Computed values

Calculations on a (110) film of ScCuSe2 (about 11 Å thick (on the ordered crystal's own axes)) with hybrid DFT (HSE06) yield an IP of 5.7 eV.
With DFT (r2SCAN), we obtain for a (110) film of LiCl (about 12 Å thick) an IP of 6.2 eV.
With hybrid DFT (HSE06), we obtain for a sheet of H₃OBr (remark: doubtful) an IP of 8.5 eV.
With r2SCAN+rVV10, we obtain for the (100) surface of KMoPO5Cl (P4/nmm) (12.9 Å film) an IP of 5.9 eV.
Calculations on the (100) surface of Ba2YO3F (P4/nmm) (6.5 Å film) with HSE12s yield an IP of 4.6 eV.
With HSEsol, we obtain for a (001) film of Sr5Sn2 (about 8 Å thick, with Pb for the outermost Sn) an IP of 3.1 eV.
Calculations on a sheet of Bi₂Sb₄SeTe₈ (Cm) (2 layers) with r2SCAN+D3(BJ) (remark: doubtful) yield an IP of 4.9 eV.
With DFT (PBEsol), we obtain for In₂Ga₃As₄Sb (100) (I4̄m2) (8.4 Å film) an IP of 4.5 eV.
Calculations on NdB₃O₆ (100) (C2/c) (7.9 Å film) with DFT (PBEsol) yield an IP of 5.4 eV.
With DFT (r2SCAN), we obtain for a sheet of CaGe₂As₂ (R3̄m) (1 layer) an IP of 4.7 eV.
With r2SCAN+SOC, we obtain for Pb₃SnS₄ (010) (C2/m) (4.1 Å film) an IP of 5.0 eV.
With DFT (r2SCAN), we obtain for La₂CoAlO₆ (112̄0) (R3̄) (5.4 Å film) an IP of 5.4 eV.
With DFT (r2SCAN), we obtain for SrAg₂S₂ (0001) (P3̄m1) (6.9 Å film) an IP of 4.6 eV.
With AM05, we obtain for SnHgS₂ (101̄0) (P3̄m1) (12.6 Å film) an IP of 4.9 eV.
With optPBE-vdW, we obtain for the (11-20) surface of CsCaSbCl6 (P312) (10.5 Å film) an IP of 6.9 eV.
With DFT (r2SCAN), we obtain for brookite TiO₂ (010) (9.2 Å film) an IP of 8.2 eV. In the lab, TiO2 (anatase, I41/amd) shows an ionisation energy of 7.3 eV (valence band maximum relative to vacuum).
Calculations on InGeI₃ (110) (Cmcm) (4.1 Å film) with vdW-DF3-opt1 (remark: doubtful: the cell's symmetry or starting geometry may have kept it from a lower structure) yield an IP of 6.0 eV.
Calculations on CsGaCl₃ (010) (P1̄) (19.9 Å film) with r2SCAN-L yield an IP of 5.9 eV.
With DFT (PBEsol), we obtain for the (11-20) surface of InAl4N2P3 (R3m) (3.6 Å film) an IP of 5.6 eV.
Calculations on CuAl₂Se₃I (010) (Cm) (5.8 Å film) with r2SCAN+D3(BJ)-ATM yield an IP of 5.0 eV.
With r2SCAN+D3(BJ), we obtain for a sheet of YFBr₂ (P6₃/mmc) (3 layers) an IP of 7.8 eV.
With hybrid DFT (HSE06), we obtain for a (110) film of CdSiSb₂ (about 9 Å thick (on the ordered crystal's own axes), with P for the outermost Sb) an IP of 5.2 eV.
With BLYP, we obtain for TiSi₂C₃ (100) (Imm2) (9.4 Å film) an IP of 4.2 eV.
With HISS, we obtain for a (100) film of BeTl₂SiTe₄ (about 8 Å thick (on the ordered crystal's own axes), with S for the outermost Te) an IP of 6.5 eV.
With HSE06+D3, we obtain for a sheet of Cu₂ZrS₃ (P2₁/m) (3 layers) an IP of 6.0 eV.
With rSCAN, we obtain for a neutral S-on-W antisite in a sheet of WMoS4 (24-atom cell) an IP of 5.7 eV.
Calculations on LaCrS₃ (010) (Pnma) (3.8 Å film) with hybrid DFT (HSE06) yield an IP of 5.8 eV.
Calculations on Hf₂PtNiSi₂ (112̄0) (R3m) (4.2 Å film) with r2SCAN+rVV10 yield an IP of 4.0 eV.
Calculations on the (001) surface of SrPo (Fm-3m) (10.1 Å film) with DFT (r2SCAN) yield an IP of 4.5 eV.
Calculations on a (10-10) film of AlSiO3 (about 8 Å thick (on the ordered crystal's own axes), with Te for the outermost O) with hybrid DFT (HSE06) yield an IP of 4.0 eV.
With hybrid DFT (HSE06), we obtain for LuBiO₃ (112̄0) (R3c) (11.8 Å film) an IP of 6.5 eV.
Calculations on BeZn₃SeTe₃ (010) (Cm) (4.1 Å film) with hybrid DFT (HSE06) yield an IP of 6.3 eV.